First-principles data

gas-phase ligand exchange Ru(acac)2(CO)2 + AlCl3 → Ru(acac)Cl(CO)2 + Al(acac)Cl2, acac: acetylacetonate; r²SCAN-D4//ωB97X-D3(BJ) (ωB97X-V for some structures) (remark: not checked against measurements); H(TS) − ΣH(isolated starting reactants) at 298 K for step 1 of 2 on the singlet path -86.4 kJ/mol
gas-phase ligand exchange Ir(cod)Cp + AlH3 → IrH(cod) + AlH2Cp, cod: 1,5-cyclooctadiene; PBE0-D3(BJ)//ωB97X-D3(BJ) (remark: not checked against measurements; one step's saddle wasn't found in DFT); H(TS) − ΣH(isolated starting reactants) at 298 K for step 1 of 2 on the singlet path 15.8 kJ/mol
gas-phase ligand-exchange reaction NbBr$_{5}$ + BCl$_{3}$ → NbBr$_{4}$Cl + BBrCl$_{2}$; ωB97M-V//ωB97X-D3(BJ) (remark: not checked against measurements); H(TS) − ΣH(isolated starting reactants) at 298 K for step 2 of 2 on the singlet path 12.3 kJ/mol
the gas-phase ligand exchange Rh(CH3)F5 + Al(CH3)3 → Rh(CH3)2F4 + Al(CH3)2F; r²SCAN-D4//ωB97X-D3(BJ) (remark: not checked against measurements; a species has a lower, rearranged form; a far lower saddle may exist; a species is a high-lying quartet, not what would really form); enthalpy of TS 2 of 2 at 298 K relative to the separated reactants, quartet surface -341.2 kJ/mol
the gas-phase ligand exchange WOF4 + Al(C2H5)3 → WO(C2H5)F3 + Al(C2H5)2F; PW6B95-D3(BJ)//ωB97X-D3(BJ) (remark: not checked against measurements); H(TS) − ΣH(isolated starting reactants) at 298 K for step 2 of 2 on the singlet path -67.1 kJ/mol
the gas-phase oxidative addition RhCl3 + GeH4 → RhH(GeH3)Cl3; PW6B95-D3(BJ)//ωB97X-D3(BJ) (remark: the same calculation in ωB97M-V missed its lab check on activation energies; a ground state's spin is unsure; part of the path wasn't followed, so the barrier may be higher); enthalpy of the singlet transition state relative to the separated reactants at 298 K -38.9 kJ/mol
the gas-phase ligand exchange TaH3Cp2 + AlCl3 → TaH3CpCl + AlCpCl2; ωB97M-V//ωB97X-D3(BJ) (remark: not checked against measurements); H(TS) − ΣH(isolated starting reactants) at 298 K for step 2 of 2 on the singlet path 77.1 kJ/mol